DFT results

SOGGA predicts that Sc2PtAg in P4/mmm (remark: doubtful) has a near-Fermi-level density of states (DOS, window half-width ≈ 0.2 eV) of 0.717 states/eV per atom and an average band velocity magnitude at E$_{F}$ of 5.115 10⁵ m/s.
r2SCAN predicts that trigonal barium silicide (+0.75% biaxial strain in the (0001) plane) has a near-Fermi-level density of states (DOS, window half-width ≈ 0.2 eV) of 0.295 states/eV per atom, an average band velocity magnitude at E$_{F}$ of 5.677 10⁵ m/s, a Drude plasma energy ħω_p averaged over directions of 3.423 eV, an ab-plane unscreened plasma frequency of 3.668 eV, a c-axis Drude plasma frequency of 2.870 eV and a mean ρ$_{0}$ × λ over crystal directions of 28.02 10⁻¹⁶ Ω m².